First-principles data

Q: What does PBEsol give for the (11-20) facet of BeZn3Se4 [R3m] (t_film = 3.9 Å)?
A: The ionization potential is 5.9 eV.

Task: estimate the r2SCAN result for the Sb_S defect (next to 3 Mg and 3 Pb) in MgPb2S3 [P-3m1] (1-in-12 replacement).
Answer: lattice constant a 4.064 Å, lattice constant c 10.14 Å, mean distance from the doped site to its 6 nearest neighbours 2.956 Å and change in volume per atom 2.538 %

Task: estimate the AM05+U result for Ba2Sc2CuAgSe6 [Pm] (remark: doubtful: it includes the strain energy of another functional's geometry).
Answer: energy of mixing from BaScCuSe3 and BaScAgSe3 in the P21/m structure 6.878 meV/atom

Task: estimate the HSE06 result for Ca2MgZn4Al3 [C222].
Answer: density of states within about 0.4 eV of the Fermi level 0.355 states/eV per atom

Q: What does r2SCAN+D3(BJ) give for ZrTaSnSe6 [Cm]?
A: The volume is 25 Å³/atom.

Q: What does HSE06 give for the Vac_Ca^{×} defect in Ca2VO3 [Immm] (36 atoms per supercell)?
A: The mean outward shift of the defect site's first shell of neighbours is 0.162 Å and the largest shift of a host atom is 0.318 Å.

Q: What does MACE-MPA-0 (machine-learned potential) give for Ru4Co4NiRh3 [Fmm2]?
A: The transverse speed of sound in a polycrystal is 3.436 km/s and the elastic Debye temperature is 485.4 K.

Task: estimate the r2SCAN result for the (100) facet of YAlN2 [Pna21] (t_film = 11.9 Å).
Answer: ionization potential 3.2 eV